Computed values

| compound | space group | method | calculated Eg (insulating spin channel) [eV] |
|---|---|---|---|
| rhombohedral Rb2PbRh3F12 | No. 166 | r2SCAN meta-GGA | 1.77 |
| monoclinic C16H12FeN6S4 | No. 14 | r2SCAN+rVV10 | 1.24 |
| Li4AgCu3F12 | Im-3 | r2SCAN+U | 3.20 |
| SrPtRuO6 | P312 | r2SCAN meta-GGA | 0.87 |
| triclinic KPu2Br8 | No. 2 | r2SCAN+rVV10 | 2.79 |
| triclinic La4NiFe3O12 | No. 2 | r2SCAN+U | 2.22 |
| tetragonal NaSrRu2O8 | No. 82 | r2SCAN meta-GGA | 2.62 |
| trigonal NaLiCrCl6 | No. 149 | r2SCAN+U | 3.81 |
| monoclinic LaRh4O8 | No. 12 | r2SCAN meta-GGA | 1.77 |
| monoclinic Na3Pb2TcO6 | No. 12 | r2SCAN meta-GGA | 1.64 |
| Li3Cr2US6 | C2/m | r2SCAN meta-GGA | 2.60 |
| cubic AgMnCr4Se8 | No. 216 | r2SCAN meta-GGA | 1.75 |
| GdNiO3 | R-3c | r2SCAN+U | 2.82 |
| tetragonal Cs2RhBr2Cl4 | No. 139 | r2SCAN+rVV10 | 1.76 |
| tetragonal Eu3BN3 | No. 123 | r2SCAN meta-GGA | 1.87 |
| RbAgMn2Br8 | P-3 | r2SCAN+U+rVV10 | 4.09 |
| trigonal AgMnSe2 | No. 164 | r2SCAN meta-GGA | 1.29 |
| AgFe2I6Cl2 | P-3 | r2SCAN+U+rVV10 | 1.43 |
| orthorhombic U2TiS5 | No. 62 | r2SCAN meta-GGA | 1.28 |
| orthorhombic RbCoNp2S4 | No. 63 | r2SCAN meta-GGA | 1.25 |
| monoclinic NiCr11S16 | No. 12 | r2SCAN meta-GGA | 0.80 |
| rhombohedral CrFe4Co10Ge5 | No. 166 | r2SCAN meta-GGA | 0.78 |
| rhombohedral Pu2ClF4 | No. 166 | r2SCAN meta-GGA | 6.79 |
| monoclinic Ag2VF8 | No. 12 | r2SCAN+rVV10 | 0.94 |